First-principles data

Compound  System  Functional  Remark  Result
AlN(11-20) (clean surface)  neutral Zn atom on Al's site, simulation cell of area 1.07 nm²  r2SCAN+rVV10  this method missed its lab check  E(top layer) − E(layer 5), negative if segregation is favourable -1.05 eV; segregation energy from the fifth atomic layer to the second atomic layer (negative if favourable) -0.18 eV; energy change on moving the atom from the fifth to the third atomic layer, negative if favourable -0.14 eV; segregation energy from the fifth atomic layer to the fourth atomic layer (negative if favourable) -0.05 eV
clean GaN(11-20)  neutral P atom on N's site, 1.14 nm² cell  RPBE//r2SCAN+rVV10  r2SCAN+rVV10 missed its lab check  segregation energy E(top atomic layer) − E(atomic layer 5) -2.56 eV; E_seg from atomic layer 5 to atomic layer 2 (negative if favourable) -0.39 eV; third-atomic-layer segregation energy referenced to the fifth atomic layer (negative if exothermic) -0.25 eV; 5th-to-4th-layer segregation energy (negative if favourable) -0.05 eV